Q: What does DFT-r2SCAN give for monoclinic Cs₂La₂Ta₃NbO₁₄ (space group Cm, monoclinic)?
A: The enthalpy of formation is -3.19 eV/atom.

Q: What does DFT-r2SCAN give for rhombohedral CaMg₃AlO₄N (space group R3m, rhombohedral)?
A: The enthalpy of formation is -2.60 eV/atom.

Q: What does r2SCAN+U give for NaCa3CeV3O13 (space group P21)?
A: The enthalpy of formation is -2.98 eV/atom.

Q: What does DFT-HSE06 give for monoclinic BaGeSiO₅ (space group P2₁/c, monoclinic)?
A: The enthalpy of formation is -2.58 eV/atom.

Task: estimate the DFT-HSE06 result for Ga2SiSe (space group Pna21).
Answer: enthalpy of formation -0.29 eV/atom

Q: What does DFT-r2SCAN give for monoclinic TlY₂BiO₇ (space group P2₁/c, monoclinic)?
A: The enthalpy of formation is -2.25 eV/atom.

Q: What does r2SCAN+rVV10 give for Cs2Zn25Te26 (space group P-4m2)?
A: The enthalpy of formation is -0.56 eV/atom.

Task: estimate the DFT-r2SCAN result for cubic PaFe₄P₁₂ (space group Im-3, cubic).
Answer: enthalpy of formation -0.56 eV/atom

Q: What does r2SCAN+rVV10 give for zincblende boron arsenide?
A: The enthalpy of formation is -0.12 eV/atom.

Task: estimate the DFT-r2SCAN result for monoclinic Li₄Ca₃Ge₂N₆ (space group C2/m, monoclinic).
Answer: enthalpy of formation -0.82 eV/atom

Q: What does DFT-r2SCAN give for Al4Ge3O12 (space group P2/m)?
A: The enthalpy of formation is -2.59 eV/atom.

Task: estimate the DFT-r2SCAN result for tetragonal Sc₈RuPd₅Cu₂ (space group P4/nmm, tetragonal).
Answer: enthalpy of formation -0.71 eV/atom

Q: What does DFT-r2SCAN give for orthorhombic W₃BeB₃ (space group Cmcm, orthorhombic)?
A: The enthalpy of formation is -0.36 eV/atom.

Q: What does r2SCAN+rVV10 give for CaMg2Mn2(CN2)5 (space group P-1)?
A: The enthalpy of formation is -0.66 eV/atom.

Task: estimate the DFT-r2SCAN result for MgTi4N5 (space group Immm).
Answer: enthalpy of formation -1.80 eV/atom

Task: estimate the r2SCAN+rVV10 result for monoclinic BaAs₂ (space group P2₁/c, monoclinic).
Answer: enthalpy of formation -0.99 eV/atom

Q: What does DFT-r2SCAN give for orthorhombic Ir₆ZnGa₂Al₃ (space group Immm, orthorhombic)?
A: The enthalpy of formation is -0.74 eV/atom.

Task: estimate the DFT-r2SCAN result for triclinic Ca₁₃Pb₂Ti₁₅Tc₂O₄₈ (space group P1, triclinic).
Answer: enthalpy of formation -3.17 eV/atom

Q: What does DFT-r2SCAN give for Sr2MgWO6 (space group I4/m)?
A: The enthalpy of formation is -3.03 eV/atom.

Task: estimate the HSEsol result for orthorhombic Na₂AgAuO₂ (space group Fmmm, orthorhombic).
Answer: enthalpy of formation -0.81 eV/atom

Task: estimate the DFT-r2SCAN result for tetragonal BaLa₉Al₂N₈ (space group P4mm, tetragonal).
Answer: enthalpy of formation -1.29 eV/atom

Q: What does DFT-r2SCAN give for monoclinic Ca₂TiGeO₆ (space group P2₁/c, monoclinic)?
A: The enthalpy of formation is -2.98 eV/atom.

Q: What does DFT-r2SCAN give for Ba2ThO4 (space group Pbam)?
A: The enthalpy of formation is -3.40 eV/atom.

Task: estimate the r2SCAN0 result for BaMgH3Br (space group Pnma).
Answer: enthalpy of formation -0.96 eV/atom